Computed values

Calculations on Li3CaMnN3 in R-3, No. 148 with r2SCAN yield a net moment of 0.00 μB/atom.